Crystal  Symmetry  Case  Theory  Result  experiment
copper manganese gallium selenide CuMnGaSe₃  Cm, monoclinic  -  r2SCAN+rVV10  incompressibility 65 GPa  -
KIrF₆ (potassium hexafluoroiridate(V))  R3̄, rhombohedral  -  DFT-r2SCAN  formation energy -2.14 eV/atom  -
alpha-manganese molybdate  -  -  DFT-HSE06  theoretical minimum vertical gap between the valence and conduction bands 3.81 eV; ρ_calc 4.12 g cm⁻³; E_compound − E_competing phases -101 meV per atom  density = 4.05 g/cm³ (monoclinic, 298 K)
P₄O₇Se(111̄) slab  P1̄, triclinic  -  r2SCAN+rVV10  surface energy per unit area 0.17 J/m²  -
Rb2NaInF6  Fm-3m  -  DFT-r2SCAN  ρ_calc 4.33 g cm⁻³; E_compound − E_competing phases -49 meV per atom; atomization energy per atom 4.04 eV/atom  -
RbNa₂BO₃  Pmmn, orthorhombic  -  DFT-r2SCAN  incompressibility 54 GPa  -
ScSbTe  Pnma, orthorhombic  -  r2SCAN+rVV10  ρ_calc 6.47 g cm⁻³; E_compound − E_competing phases 65 meV per atom; atomization energy per atom 4.16 eV/atom  -
ordered SrSe₀.₂₅S₀.₇₅  C2/m, monoclinic  -  DFT-r2SCAN  electronic part of the relative permittivity at the r²SCAN level 4.38  -
CdAlSbTe  R3m  -  the RPA on the bulk modulus (on r2SCAN's orbitals)  RPA bulk modulus 50.7 GPa  -
Mn3CoP4  Pm  -  DFT-r2SCAN  formation energy -0.55 eV/atom  -
lanthanum silver zinc arsenide LaAgZnAs₂  P2₁/m, monoclinic  -  DFT-HSE06  theoretical band gap 0.68 eV  -
KSi₃As₃  Pbam, orthorhombic  -  a photovoltaic cell's simulation (drift-diffusion, with HSE06's gap and AMSET on r2SCAN's bands)  PCE under a 520 nm laser 33.2 %; fill factor (FF) under a 520 nm laser 74 %; Jsc/Pin (520 nm laser) 313 mA/W; open-circuit voltage (VOC) at a laser wavelength of 520 nm 1.43 V  -
CaMgPd  Pnma  (101) surface  DFT-r2SCAN  electron work function 2.91 eV  -
aluminum vanadium oxide AlVO₃  R3c, rhombohedral  -  r2SCAN+U  ρ_calc 4.48 g cm⁻³; E_compound − E_competing phases 42 meV per atom  -
Li4Fe3GaO8  R-3m  -  DFT-HSE06  elastic modulus E at the HSE06 level 197 GPa; G 78.3 GPa; bulk modulus K at the HSE06 level 135 GPa  -
YScO₂(O₂)  Cm, monoclinic  -  a fit to the RPA's screening (on r2SCAN's bands)  reciprocal screening length 1.47 Å⁻¹  -